model 2 of the SiO2/Si(001) interface, Si atom (bonded to 4 Si at 2.35 to 2.51 Å; 4.2 Å from the defect's centre; 6.7 Å into the Si from the interface) at interstitial H (charge -1; 9.1 Å into the Si from the interface) in a stack by HSE06 ΔSCF (remark: atoms' shifts narrowly missed their lab check; one small model of the interface; the frozen core made Si's shifts 12% too large in test molecules) -> EB(Si 2p, with defect) − EB(Si 2p, same atom without defect) -0.73 eV